crystal  case  theory  remark  spin-up minus spin-down s-electron count in the atomic PAW sphere [electrons]  p component of the local spin magnetization in the PAW sphere [electrons]  d spin density integrated over the atom's PAW sphere [electrons]
amorphous Ga-Zn oxide (Ga:Zn = 5:1)  Ga atom (neighbours O at 1.81, 1.86, 1.88 and 1.93 Å; nearest metal Zn at 2.93 Å; 4.47 Å from the defect) at an O vacancy (charge +1; the missing O was bonded to 3 Ga; nearest metals Ga at 1.9 Å, Ga at 2.1 Å, Ga at 2.2 Å, Zn at 2.9 Å and Ga at 3.0 Å)  DFT-r2SCAN  a learned potential made the glass; it may ionize in a larger cell; this form is never the stable one in HSE06  0.008  0.005  0.001